With r2SCAN, we obtain for Sc₂ZrAl₅ (I4/mmm) a density of electronic states at εF of 0.37 per eV per atom.

With r2SCAN, we obtain for RbKBeH₄ (Cmcm) a modulus of the potassium nuclear quadrupole coupling e²Qq/h of 4.03 MHz, a K NQR frequency ν_NQR (highest line) of 2.03 MHz, an EFG tensor eigenvalue Vzz for Be of -0.045 ×10²¹ V/m², a η of the EFG at Be of 0.86, a modulus of the beryllium nuclear quadrupole coupling e²Qq/h of 0.058 MHz and a Be NQR frequency ν_NQR (highest line) of 0.032 MHz.

Calculations on Y₈Ge₃Te₄Se (R3̄m) with r2SCAN+rVV10 yield a C11 of 128 GPa, a C12 of 33.8 GPa, a C13 of 46.6 GPa, a C33 of 113 GPa, a C44 of 57.8 GPa and a C14 of -18.7 GPa.

Calculations on LaNi₂Si₂ (P4/nmm) with r2SCAN (remark: metallic, and in good metals electrons carry most of the heat) yield a Pugh's ratio B/G of 2.03, a longitudinal wave velocity of 5.75 km/s, a shear-wave speed cs of 3.13 km/s, an average elastic wave velocity vm of 3.49 km/s, a θD of 412 K and a κ_min of 1.0 W/(m·K).